Computed values

Compound	Space group	System	Method	Remark	Result	expt.
B20 cobalt monosilicide	No. 198	-1.5% isotropic strain within the (001) plane	GFN1-xTB (tight binding)	-	atomic volume 11.3 Å3/atom	-
NbMoS3Se	P3m1	-	GFN1-xTB (tight binding)	doubtful: it relaxed to a cell whose proportions differ from the given one's by over 8%	atomic volume 17.4 Å3/atom	-
Ti3Mo3Al4	Amm2	+3.38% shear strain between [001] and [100]	DFT-r2SCAN	-	density of states within about 0.2 eV of the Fermi energy 0.370 states/eV per atom	-
L10 FeNi	-	-4.5% (001) biaxial strain, out-of-plane dimension fixed	EAM (force field)	-	frequency of the lowest Γ-point optical mode (negative values denote imaginary frequencies) 472.4 cm⁻¹	-
AlGa3Sc4N8	No. 81	-	PET-MAD-S 1.6 (machine-learned potential)	-	formation energy -1.35 eV/atom	-
SiO2	I41/amd	-2.4% uniaxial strain along [100], other dimensions held	DFT-PBEsol	-	theoretical Eg 6.43 eV	unstrained SiO2 (α-quartz, P3121): band gap 8.9 eV
MoReSe4	-	two-dimensional crystal	DFT-PBEsol	-	average distance from each atom to its closest neighbor 2.501 Å; thickness between the outermost atoms 3.584 Å; cell length a 3.189 Å; cell parameter along the b axis 5.672 Å; average distance from the Re site to its 6 nearest neighbors 2.507 Å	-
GaInSeTe	No. 69	-	DFT-PBEsol	without LO-TO splitting	ω_max(Γ) 248 cm⁻¹	-
ZrGeO4 (zirconium germanate)	No. 31	-1.5% isotropic strain within the (100) plane	DFT-r2SCAN	-	me* 0.44 m_0	-
fcc titanium	-	-	DFT-r2SCAN	-	density of states within about 0.2 eV of the Fermi energy 1.572 states/eV per atom; average band velocity magnitude at EF 3.453 10⁵ m/s; modulus of rigidity (Hill average) 39.80 GPa; VRH-averaged elastic modulus E 106.8 GPa; C11 136.0 GPa; C12 99.92 GPa	Ti (P63/mmc): shear modulus 44.8 GPa (polycrystal, 298 K), Young's modulus 110 GPa (annealed)
Rb2TaNbO6	Fm-3m	-	MACE-MPA-0 (machine-learned potential)	-	aggregate compressional wave velocity VP 6.968 km s⁻¹; shear sound speed (polycrystalline) 4.144 km s⁻¹; Debye temperature derived from elastic moduli 571.5 K	-
Nb5ZrN6	No. 155	-	DFT-r2SCAN	-	atomic volume 10.9 Å3/atom	-